Calculated properties

With DFT (r2SCAN), we obtain for Ca2Ta2NiPd11 (I4/mmm) a mean density of states in a window of roughly ±0.4 eV centred on E_F of 0.575 states/eV per atom and a formation energy referenced to the P4/mmm phases of CaTaPd6 and CaTaNi6 of 41.79 meV atom⁻¹.